an O vacancy near the interface of Al-doped HfO2/SiO2 on Si(001) (0.8 Å into the amorphous SiO2 from interface 2, the first interface of SiO2 with HfO2, total charge 0, reaction: Si-Si + H2 → Si-H + H-Si) was studied in HISS (remark: one path at one site in one model; an end point may not be fully relaxed; may include a change elsewhere in the stack; not checked against measurements), where its energy of the initial state relative to the neutral site alone and H2 in the gas equals 0.15 eV.